{"formula": "BaDy2MnO5", "sg": "#62", "xc": "HSE06 hybrid DFT", "remark": "4f levels left out", "calculated E_g (direct) [eV]": 2.88}